Formula  Space group  Functional  Result  observed
TaNbC  Pnma  DFT (r2SCAN)  density 11.35 g/cm³; energy above competing phases 27 meV/atom; cohesive energy 7.96 eV/atom  -
MgZn₅O₆  C2/m  DFT (r2SCAN)  density 6.41 g/cm³; energy above competing phases 84 meV/atom; cohesive energy 3.95 eV/atom  -
Nb₆Si₂O₁₁  P3̄m1  DFT (r2SCAN)  density 6.05 g/cm³; energy above competing phases 13 meV/atom; cohesive energy 6.73 eV/atom  -
La₂MgSiN₄  P3₁21  r2SCAN+rVV10  density 5.46 g/cm³; cohesive energy 5.82 eV/atom  -
aluminum monoxycarbide  I4̄2d  DFT (r2SCAN)  density 3.05 g/cm³; energy above competing phases 102 meV/atom; cohesive energy 5.82 eV/atom  Al2CO (wurtzite, P63mc): density 3.09 g/cm³ (X-ray density)
LaIrSi  P2₁3  DFT (r2SCAN)  density 9.05 g/cm³; energy above competing phases -68 meV/atom; cohesive energy 6.34 eV/atom; states at Fermi level 0.31 per eV per atom  -
SrCa₃Zr₁₆C₁₂N₈  R3̄m  DFT (r2SCAN)  density 6.00 g/cm³; energy above competing phases 39 meV/atom; cohesive energy 6.99 eV/atom; states at Fermi level 0.12 per eV per atom  -
PbCrO4  I41/amd  DFT (r2SCAN)  density 5.72 g/cm³; energy above competing phases 9 meV/atom; cohesive energy 4.70 eV/atom  PbCrO4 (P21/c): cohesive energy 2519.2 kJ/mol (298.15 K, atomisation enthalpy at 298 K); PbCrO4 (crocoite, P21/c): density 6.12 g/cm³
KLiMn₂As₂  P4/nmm  DFT (r2SCAN)  density 3.95 g/cm³; energy above competing phases 3 meV/atom; cohesive energy 3.14 eV/atom  -
LiMg₇GeV₁₅O₃₂  Cm  r2SCAN+U  density 4.26 g/cm³; energy above competing phases 11 meV/atom  -
Na₃ScGe₂Se₆  P3̄1c  r2SCAN+rVV10  density 4.10 g/cm³; energy above competing phases -2 meV/atom; cohesive energy 3.78 eV/atom  -
Ag4Si5O12  I-4  DFT (r2SCAN)  density 2.62 g/cm³; energy above competing phases 87 meV/atom; cohesive energy 5.40 eV/atom  -
K₅As₄  P2₁/c  DFT (PBEsol)  density 2.62 g/cm³; energy above competing phases 81 meV/atom; states at Fermi level 0.36 per eV per atom  -
Ti₃₆N₄₃  R3  DFT (r2SCAN)  density 4.81 g/cm³; energy above competing phases 44 meV/atom; cohesive energy 6.51 eV/atom; states at Fermi level 0.25 per eV per atom  -
Ba₄Sc₁₄Zr₇C₁₄  P3̄  DFT (r2SCAN)  density 3.95 g/cm³; cohesive energy 6.04 eV/atom; states at Fermi level 0.47 per eV per atom  -
Nb₃Ge₂  P4/mbm  DFT (r2SCAN)  density 8.41 g/cm³; energy above competing phases 42 meV/atom; cohesive energy 5.89 eV/atom; states at Fermi level 0.61 per eV per atom  -
Zr2Cu2GeSi  P21/m  DFT (r2SCAN)  density 7.20 g/cm³; energy above competing phases 1 meV/atom; cohesive energy 5.29 eV/atom; states at Fermi level 0.40 per eV per atom  -
AuAl3P2Te2  P-4m2  r2SCAN+rVV10  density 4.99 g/cm³; energy above competing phases 84 meV/atom; cohesive energy 3.85 eV/atom  -
AgMo3O10  P2/c  r2SCAN+U  density 4.84 g/cm³; energy above competing phases 36 meV/atom  -
thorium molybdate  P2₁2₁2₁  DFT (r2SCAN)  density 4.97 g/cm³; energy above competing phases 12 meV/atom; cohesive energy 6.33 eV/atom  ThMo2O8 (β (orthorhombic, low-temperature), Pbca): density 5.01 g/cm³
Ir₃PtSn₄  P6₃/mmc  DFT (r2SCAN)  density 13.17 g/cm³; energy above competing phases -1 meV/atom; cohesive energy 5.36 eV/atom; states at Fermi level 0.40 per eV per atom  -
Y3Ni4  Cmcm  DFT (r2SCAN)  density 6.56 g/cm³; energy above competing phases 24 meV/atom; cohesive energy 4.77 eV/atom; states at Fermi level 0.70 per eV per atom  -
CsYTi₂O₆  P4/mmm  r2SCAN+rVV10  density 4.52 g/cm³; energy above competing phases 12 meV/atom; cohesive energy 6.57 eV/atom  -
magnesium tungstate  P1̄  DFT (r2SCAN)  density 5.72 g/cm³; energy above competing phases 57 meV/atom; cohesive energy 6.10 eV/atom  MgWO4 (P2/c): density 6.89 g/cm³
Hf₈Cu₅Pb₂  Cmmm  SCAN  density 12.53 g/cm³; states at Fermi level 0.56 per eV per atom  -
Hf₂VCrSi₂  P4̄m2  DFT (r2SCAN)  density 8.99 g/cm³; energy above competing phases 13 meV/atom; cohesive energy 5.71 eV/atom; states at Fermi level 0.48 per eV per atom  -
CsRb₃InHf₂ZrSbO₁₂  P1  DFT (PBEsol)  density 5.86 g/cm³; energy above competing phases 53 meV/atom  -
K₂CdSnO₄  I4̄  DFT (r2SCAN)  density 4.30 g/cm³; energy above competing phases 45 meV/atom; cohesive energy 3.78 eV/atom  -
thallium tetrathiophosphate  Pnma  r2SCAN+rVV10  density 6.06 g/cm³; energy above competing phases -57 meV/atom; cohesive energy 3.38 eV/atom  density 6.04 g/cm³ (K3PS4 type, X-ray density, X-ray diffraction)
La₃Ga₃Mo₂O₁₂  P1  DFT (r2SCAN)  density 6.82 g/cm³; energy above competing phases 170 meV/atom; cohesive energy 5.83 eV/atom  -
Ba₃Y₄O₉  R3  DFT (r2SCAN)  density 5.55 g/cm³; energy above competing phases 11 meV/atom; cohesive energy 6.48 eV/atom  -
tantalum carbosulfide  P321  r2SCAN+rVV10  density 8.92 g/cm³; energy above competing phases 9 meV/atom; cohesive energy 7.20 eV/atom; states at Fermi level 0.03 per eV per atom  -